formula & system & method & remark & smallest bonded Zr–O distance [Å] & longest Zr-O bond distance [Å] & bond distance R(Zr–H) [Å] & length of the Zr-C bond to the adsorbed species [Å] \\
\hline
hydroxyl-covered monoclinic ZrO$_{2}$($\bar{1}$11) with a bridging OH density of 4.5 × 10¹⁴ cm⁻² & surface Zr atom (bonded to 6 O and H, and to C of the adsorbate; 1.3 Å below the adsorbate-free surface's top heavy atom) beside intact adsorbed ZnEt2, 0.75 nm⁻² coverage & r²SCAN+rVV10 & a bond of the surface opens & 2.05 & 2.23 & 2.33 & 2.70 \\